DFT results

With rVV10, we obtain for Cd3GeI8 (space group R-3m) (+1% biaxial strain in the (0001) plane) (remark: without LO-TO splitting) a maximum zone-center phonon frequency (no LO-TO splitting) of 140 cm⁻¹. With r2SCAN, we obtain for HgGa2SeTe3 (space group P1) (remark: without LO-TO splitting) a maximum zone-center phonon frequency (no LO-TO splitting) of 229 cm⁻¹.